cubic LaTiO3 (Pm-3m) by r2SCAN+rVV10 -> net spin moment 0.0 μB per atom [measured: LaTiO3 (phase not stated): saturation moment per atom = 0.0014 μB (polycrystal, 4.2 K, weak ferromagnet, approximate value)]
ZnNa3Sb3 (C2/m, monoclinic) by r2SCAN+rVV10 -> net spin moment 0.0 μB per atom
In4HgP4S (R3m, rhombohedral) by HSE -> net spin moment 0.0 μB per atom
TiIn16Pb7O40 (Fmm2, orthorhombic) by r²SCAN -> net spin moment 0.0 μB per atom
CuGeAsS (I212121, orthorhombic) by r²SCAN -> net spin moment 0.0 μB per atom
Ba3Ni2O7 (I4/mmm) by r²SCAN (remark: the magnetic order is undecided) -> net spin moment 0.1 μB per atom
CuY7I12 (R-3, rhombohedral) by r2SCAN+rVV10 (remark: the magnetic order is undecided) -> net spin moment 0.0 μB per atom
PtCaO3 (Cmcm, orthorhombic) by r2SCAN+rVV10 -> net spin moment 0.0 μB per atom